crystal; symmetry; case; theory; surface formation energy [J m⁻²]
(111)-oriented monoclinic CuZr24W7N48 surface; No. 8; -; r2SCAN; 1.23
(11-20)-oriented hexagonal Hf5NiSn3 surface; No. 193; spin polarisation off; r2SCAN; 1.59
(110)-oriented tetragonal Ag2SiP2 surface; No. 122; -; r2SCAN; 0.72
(001)-oriented monoclinic KCu2S3 surface; No. 14; -; r2SCAN; 0.36
(201)-oriented orthorhombic HfRuB2 surface; No. 62; -; r2SCAN; 2.77
(001)-oriented monoclinic MgNi15Si8O32 surface; No. 12; -; r²SCAN+U; 1.87
(10-10)-oriented trigonal HfZr2Mn8Al surface; No. 156; -; r2SCAN; 1.76
(10-11)-oriented rhombohedral ordered HgTe0.8Se0.2 surface; No. 160; -; r2SCAN; 0.21
(0001)-oriented hexagonal Hf5Pb3B surface; No. 193; -; r2SCAN; 1.53
(021)-oriented ε-Cu3Sn surface; No. 59; -; r2SCAN; 0.94
FeAsSe; P21/c; (001) surface, no spin; r2SCAN; 1.01
(110)-oriented orthorhombic Hf6Zr3N surface; No. 36; -; r²SCAN+rVV10; 2.19
(001)-oriented tetragonal Ba2SrTi2O7 surface; No. 139; -; r2SCAN; 0.40
(201)-oriented orthorhombic TiV2N surface; No. 20; -; r2SCAN; 2.77
(01-18)-oriented rhombohedral BiScTe3 surface; No. 160; -; r²SCAN+rVV10; 0.47
CuMg2GaS4; I-42m; (211) surface; r2SCAN; 0.74